compound, symmetry, case, method, remark, result
Ta5Nb2W5(001) surface, "C2/m, no. 12", -, the study of adsorption in HSE06 (starting from r2SCAN's structures), on one of two sides that nearly tie, HSE06 ΔE_ads(O) -2.168 eV
TiSn2(011) surface, "Fddd, no. 70", -, the study of adsorption in HSE06 (starting from r2SCAN's structures), -, HSE06 ΔE_ads(O) -0.90 eV
Pd7Se2(012) surface, "P21/c, no. 14", -, the study of adsorption in HSE06 (starting from r2SCAN's structures), -, HSE06 ΔE_ads(O) 2.45 eV
CaAu4Cd2(112) surface, "I4/mmm, no. 139", -, the study of adsorption in HSE06 (starting from r2SCAN's structures), -, HSE06 ΔE_ads(O) 1.07 eV
Sc3Rh2Hg3, P-62m, (11-21) surface, the study of adsorption in HSE06 (starting from r2SCAN's structures), on one of two sides that nearly tie, HSE06 ΔE_ads(O) -1.67 eV
TiNiCu(110) surface, "I4mm, no. 107", -, the study of adsorption in HSE06 (starting from r2SCAN's structures), -, HSE06 ΔE_ads(O) -0.92 eV; HSE06 ΔE_ads(N) -1.13 eV; difference in adsorption energies (N minus O) at the HSE06 level -0.21 eV
CuIn3Sb2Te2(114) surface, "P-4m2, no. 115", -, the study of adsorption in HSE06 (starting from r2SCAN+rVV10's structures), -, HSE06 ΔE_ads(O) 1.31 eV; HSE06 ΔE_ads(S) 0.15 eV; difference in adsorption energies (O minus S) at the HSE06 level 1.152 eV
Ge2Te2Se(150) surface, "Cmc21, no. 36", -, the study of adsorption in HSE06 (starting from r2SCAN+rVV10's structures), -, HSE06 ΔE_ads(O) 1.31 eV; HSE06 ΔE_ads(S) 0.36 eV; difference in adsorption energies (O minus S) at the HSE06 level 0.95 eV
tetragonal WSi2(110) surface, -, -, the study of adsorption in HSE06 (starting from r2SCAN's structures), -, HSE06 ΔE_ads(O) -0.66 eV; HSE06 ΔE_ads(N) -1.15 eV; difference in adsorption energies (N minus O) at the HSE06 level -0.487 eV
LaB2C(0001) surface, "R-3m, no. 166", -, the study of adsorption in HSE06 (starting from r2SCAN's structures), -, HSE06 ΔE_ads(O) -1.753 eV
AgPd2Se3(0001) surface, "P-3m1, no. 164", -, the study of adsorption in HSE06 (starting from r2SCAN+rVV10's structures), -, HSE06 ΔE_ads(O) 2.68 eV; HSE06 ΔE_ads(S) 0.93 eV; difference in adsorption energies (O minus S) at the HSE06 level 1.75 eV
Hf3Co2Zn3(10-10) surface, "P-62m, no. 189", -, the study of adsorption in HSE06 (starting from r2SCAN's structures), -, HSE06 ΔE_ads(O) -3.041 eV
Zr2B, I4/m, (100) surface, the study of adsorption in HSE06 (starting from r2SCAN's structures), -, HSE06 ΔE_ads(O) -3.309 eV
MgHg2Se3(010) surface, "Imm2, no. 44", -, the study of adsorption in HSE06 (starting from r2SCAN+rVV10's structures), -, HSE06 ΔE_ads(O) 2.00 eV; HSE06 ΔE_ads(S) 1.18 eV; difference in adsorption energies (O minus S) at the HSE06 level 0.83 eV
Mg2HgTe3, Cc, (010) surface, the study of adsorption in HSE06 (starting from r2SCAN+rVV10's structures), -, HSE06 ΔE_ads(O) 0.96 eV; HSE06 ΔE_ads(S) 0.32 eV; difference in adsorption energies (O minus S) at the HSE06 level 0.63 eV
Cu2BeSiTe4(102) surface, "I-42m, no. 121", -, the study of adsorption in HSE06 (starting from r2SCAN+rVV10's structures), at this coverage, HSE06 ΔE_ads(O) 0.40 eV
CdGeP2 chalcopyrite(110) surface, -, -, the study of adsorption in HSE06 (starting from r2SCAN's structures), -, HSE06 ΔE_ads(O) 0.55 eV; HSE06 ΔE_ads(S) -0.04 eV; difference in adsorption energies (O minus S) at the HSE06 level 0.59 eV
Zr2InN(0001) surface, "P63/mmc, no. 194", -, the study of adsorption in HSE06 (starting from r2SCAN's structures), -, HSE06 ΔE_ads(O) -3.299 eV
BeP2, C2/c, (11-1) surface, the study of adsorption in HSE06 (starting from r2SCAN's structures), -, HSE06 ΔE_ads(O) -0.24 eV; HSE06 ΔE_ads(S) -0.02 eV; difference in adsorption energies (O minus S) at the HSE06 level -0.22 eV
Nb2InC MAX phase(10-10) surface, -, -, the study of adsorption in HSE06 (starting from r2SCAN's structures), -, HSE06 ΔE_ads(O) -1.193 eV
black ZnP2(100) surface, -, -, the study of adsorption in HSE06 (starting from r2SCAN's structures), -, HSE06 ΔE_ads(O) 0.36 eV; HSE06 ΔE_ads(S) -0.15 eV; difference in adsorption energies (O minus S) at the HSE06 level 0.51 eV
SrGa2Te2Se2(011) surface, "Cccm, no. 66", -, the study of adsorption in HSE06 (starting from r2SCAN+rVV10's structures), -, HSE06 ΔE_ads(O) 1.38 eV; HSE06 ΔE_ads(S) 0.06 eV; difference in adsorption energies (O minus S) at the HSE06 level 1.33 eV
Sc2Ti2N3, C2/m, (31-1) surface, the study of adsorption in HSE06 (starting from r2SCAN's structures), -, HSE06 ΔE_ads(O) -2.835 eV
AgGeSiP3(010) surface, "Cc, no. 9", -, the study of adsorption in HSE06 (starting from r2SCAN's structures), -, HSE06 ΔE_ads(O) 0.11 eV; HSE06 ΔE_ads(S) -0.07 eV; difference in adsorption energies (O minus S) at the HSE06 level 0.19 eV